Computed values

Sr4Ir2O9 in P-3m1 / MACE-MPA-0 (machine-learned potential) / Hill-averaged shear modulus G<sub>H</sub>: 45.12 GPa / aggregate Young's modulus Y (VRH): 116.0 GPa / elastic stiffness constant C<sub>11</sub>: 157.1 GPa / elastic stiffness constant C<sub>12</sub>: 66.17 GPa / elastic stiffness constant C<sub>13</sub>: 65.86 GPa / elastic stiffness constant C<sub>33</sub>: 112.9 GPa